Ti4S5O (space group C2)
functional: LDA
N(E) within ~0.4 eV of E_F: 0.557 states/eV per atom

orthorhombic HfNb3Ta4Ge4 (space group Amm2, No. 38)
functional: HSE
N(E) within ~0.4 eV of E_F: 0.368 states/eV per atom

monoclinic Sn2ZrSe5Te (space group Cm, No. 8)
functional: r2SCAN+D3(BJ)
N(E) within ~0.4 eV of E_F: 0.172 states/eV per atom
largest normal-mode wavenumber at the simulation cell's Brillouin-zone center: 241.3 cm-1

rhombohedral SrCa3Zn6Ga2 (space group R3m, No. 160)
functional: r2SCAN+SOC
N(E) within ~0.4 eV of E_F: 0.458 states/eV per atom

YTi2Ir2 (space group Fmmm)
functional: rMS-RPBEl
N(E) within ~0.4 eV of E_F: 0.865 states/eV per atom

rhombohedral SrCa3Ag6In2 (space group R3m, No. 160)
functional: HSE
N(E) within ~0.4 eV of E_F: 0.419 states/eV per atom

GaB2N2P (space group P3m1)
functional: r2SCAN+rVV10
N(E) within ~0.4 eV of E_F: 0.092 states/eV per atom

Hf3VO8 (space group Immm)
functional: AM05
N(E) within ~0.4 eV of E_F: 0.300 states/eV per atom
spin polarisation in the vicinity of the Fermi level: 98.58 %
maximum local spin moment: 0.987 μB

In3N2P (space group P3m1), +3% uniaxial strain along [11-20], other dimensions held
functional: r2SCAN+D4
N(E) within ~0.4 eV of E_F: 0.064 states/eV per atom
energy relative to the unstrained structure: 7.860 meV per atom
uniaxial stress (tension positive): 4.504 GPa

tetragonal Ta8AlGaGe2 (space group P422, No. 89), under biaxial strain of -1.2% in the (001) plane
functional: LDA
N(E) within ~0.4 eV of E_F: 0.588 states/eV per atom

monoclinic Nb8Ni3Ru (space group C2/m, No. 12)
functional: GGA-PBEsol
N(E) within ~0.4 eV of E_F: 0.981 states/eV per atom
modulus of rigidity (Hill average): 54.15 GPa
Hill-averaged Young's modulus: 149.2 GPa
Poisson's ratio (Voigt–Reuss–Hill average): 0.377
longitudinal acoustic velocity (polycrystalline average): 5.478 km/s
S-wave velocity of the polycrystalline material: 2.431 km/s

orthorhombic HfZr7Si4 (space group Amm2, No. 38)
functional: SCAN
N(E) within ~0.4 eV of E_F: 0.504 states/eV per atom